Q: What does PET-MAD-S 1.6 (machine-learned potential) give for tetragonal PdPtMg2 (I4/mmm) (remark: doubtful: it relaxed to a cell whose proportions differ from the given one's by over 8%)?
A: The polycrystalline shear modulus in the Voigt-Reuss-Hill approximation is 26.49 GPa, the aggregate Young's modulus Y (VRH) is 73.07 GPa, the single-crystal elastic constant C11 is 169.4 GPa, the single-crystal elastic constant C12 is 34.14 GPa, the single-crystal elastic constant C13 is 97.72 GPa and the single-crystal elastic constant C33 is 107.8 GPa.

Q: What does PBEsol0 give for monoclinic ordered BeZn1.5Cd0.5SeTe2 (C2)?
A: The calculated direct band gap is 2.653 eV.

Q: What does DFT (PBEsol) give for orthorhombic Co2YP2 (Fmmm)?
A: The magnetic moment is 0.24 Bohr magnetons per atom.

Q: What does HSE06 hybrid DFT give for monoclinic ordered AgInSe0.5S1.5 (C2) (+0.5% biaxial strain in the (001) plane)?
A: The calculated direct band gap is 1.372 eV, the total energy per atom referenced to zero strain is 0.256 meV atom⁻¹ and the mean biaxial stress (tension positive) is 0.316 GPa.

Task: estimate the DFT (PBEsol) result for orthorhombic ordered Hf0.5Ti0.5Nb4 (Cmmm).
Answer: density of states within about 0.4 eV of the Fermi energy 1.450 states/eV per atom, frequency of the highest optical mode at Γ in the computed cell 219.9 cm-1 and mixing energy relative to TiNb4 and HfNb4 in the Fmmm structure -1.064 meV atom⁻¹

Q: What does r2SCAN meta-GGA give for cubic In2Ni (Fm-3m) (+1% biaxial strain in the (001) plane)?
A: The mass density is 8.074 g/cm³, the mean distance to the closest neighbouring atom is 2.681 Å, the shortest Ni–neighbor distance in the first coordination shell is 2.681 Å, the maximum distance from Ni to its first-shell neighbors is 2.681 Å and the strain along the (001) plane normal is -0.752 %.

Task: estimate the vdW-DF2 result for trigonal Sn2La (P-3m1).
Answer: volume per atom 34.9 A^3/atom

Task: estimate the DFT-LDA result for cubic In2Zr6N (Fm-3m) (on the lattice of Ti6In2N).
Answer: calculated bandgap 0.00 eV